First-principles data

Within BEEF-vdW, the Sb_In^{0} defect (next to 1 As and 3 N) in In4NAs2Sb (No. 160) (calculated in a cell of 32 atoms) is found to have a N(E) within ~0.4 eV of EF of 0.157 states/eV per atom.
LaZrN2 (No. 166) was studied in TASK, where its N(E) within ~0.4 eV of EF equals 0.255 states/eV per atom.
Within DFT-HSE06, the Zn_Au defect in Pt9AuCu2 (No. 123) (substitution level 1/4) is found to have a N(E) within ~0.4 eV of EF of 0.599 states/eV per atom.
The Nb_Ta defect in Ta3W5 (No. 229) (substitution level 1/12) was studied in HISS, where its N(E) within ~0.4 eV of EF equals 0.474 states/eV per atom.
Sn substituting for As in SrIr2As2 (I4/mmm) (1 in 10) was studied in r2SCAN+D3(BJ)-ATM, where its N(E) within ~0.4 eV of EF equals 0.380 states/eV per atom.
Within r2SCAN+SOC, CaCu8As4 (I4/m) is found to have a N(E) within ~0.4 eV of EF of 0.297 states/eV per atom.
Within MS-PBEl, Ag substituting for Pb in Cs2PbCrCl6 (I4/m) (1 in 4) is found to have a N(E) within ~0.4 eV of EF of 0.173 states/eV per atom, a spin polarization P close to the Fermi level of 100 %, a total spin magnetic moment of the cell of 15 Bohr magnetons and a maximum spin magnetic moment on a single atom of 3.530 Bohr magnetons.
Cu2CoTi3S8 (No. 166) was studied in DFT-r2SCAN, where its N(E) within ~0.4 eV of EF equals 0.350 states/eV per atom, its spin polarization P close to the Fermi level equals 44.46 % and its maximum spin magnetic moment on a single atom equals 0.702 Bohr magnetons.
Within DFT-PBEsol, a neutral Mn-on-Mo antisite in Mo2CrMn3 (R-3m) (24-atom cell) is found to have a N(E) within ~0.4 eV of EF of 1.285 states/eV per atom, a spin polarization P close to the Fermi level of -6.44 %, a total spin magnetic moment of the cell of 0.812 Bohr magnetons and a maximum spin magnetic moment on a single atom of 2.395 Bohr magnetons.
Zr5Ti4Ir4 (No. 87) was studied in DFT-r2SCAN, where its N(E) within ~0.4 eV of EF equals 0.881 states/eV per atom.
Within TASK, HfRh6SiP3 (No. 174) is found to have a N(E) within ~0.4 eV of EF of 0.398 states/eV per atom.
The La_Sr defect in SrMg2Pd (No. 63) (substitution level 1/8) was studied in DFT-r2SCAN, where its N(E) within ~0.4 eV of EF equals 0.543 states/eV per atom.
The Li_Cu defect in Pt2CuZn (No. 123) (substitution level 1/8) was studied in HISS, where its N(E) within ~0.4 eV of EF equals 0.253 states/eV per atom.
The V_Y^{0} defect in YRuGa (No. 187) (calculated in a cell of 36 atoms) was studied in HISS, where its N(E) within ~0.4 eV of EF equals 0.461 states/eV per atom.
Within DFT-PBEsol, the V_O^{0} defect (next to 1 Al and 1 Hf) in Sr3HfAl2O9 (No. 164) (calculated in a cell of 45 atoms) (remark: doubtful: the cell isn't fully relaxed) is found to have a N(E) within ~0.4 eV of EF of 0.463 states/eV per atom.
A neutral Nb vacancy (next to 4 C and 2 N) in ZrNbCN (Pmm2) (32-atom cell) was studied in DFT-r2SCAN, where its N(E) within ~0.4 eV of EF equals 0.292 states/eV per atom.